Within r²SCAN+U, triclinic Sr₂MnMoO₆ (P1) is found to have an average volume of strontium atoms by Bader partitioning of 15.8 Å^3, an average volume of manganese atoms by Bader partitioning of 8.4 Å^3, an average volume of molybdenum atoms by Bader partitioning of 8.8 Å^3 and an average volume of oxygen atoms by Bader partitioning of 12.9 Å^3. Within DFT-r2SCAN, HfFe4Ni15 (P4/mmm) is found to have an average volume of hafnium atoms by Bader partitioning of 11.7 Å^3, an average volume of iron atoms by Bader partitioning of 10.2 Å^3 and an average volume of nickel atoms by Bader partitioning of 11.5 Å^3. orthorhombic NiAgIn (Cmcm) was studied in DFT-r2SCAN, where its average volume of nickel atoms by Bader partitioning equals 13.5 Å^3, its average volume of silver atoms by Bader partitioning equals 17.6 Å^3 and its average volume of indium atoms by Bader partitioning equals 17.0 Å^3. Within DFT-r2SCAN, orthorhombic Ba₃Ga₂Ge₃ (Cmcm) is found to have an average volume of barium atoms by Bader partitioning of 29.8 Å^3, an average volume of gallium atoms by Bader partitioning of 21.9 Å^3 and an average volume of germanium atoms by Bader partitioning of 32.0 Å^3. La2Pd17 (R-3m) was studied in DFT-r2SCAN, where its average volume of lanthanum atoms by Bader partitioning equals 20.7 Å^3 and its average volume of palladium atoms by Bader partitioning equals 16.7 Å^3. Within r²SCAN+rVV10, orthorhombic LaGeSb (Cmcm) is found to have an average volume of lanthanum atoms by Bader partitioning of 23.2 Å^3, an average volume of germanium atoms by Bader partitioning of 27.2 Å^3 and an average volume of antimony atoms by Bader partitioning of 30.6 Å^3. orthorhombic LuTc₄Ge₂ (Cmmm) was studied in DFT-r2SCAN, where its average volume of lutetium atoms by Bader partitioning equals 15.6 Å^3, its average volume of technetium atoms by Bader partitioning equals 15.8 Å^3 and its average volume of germanium atoms by Bader partitioning equals 19.3 Å^3. CsGaS₂-mC16 (C2/c) was studied in r²SCAN+rVV10, where its average volume of cesium atoms by Bader partitioning equals 38.6 Å^3, its average volume of gallium atoms by Bader partitioning equals 12.2 Å^3 and its average volume of sulfur atoms by Bader partitioning equals 34.8 Å^3.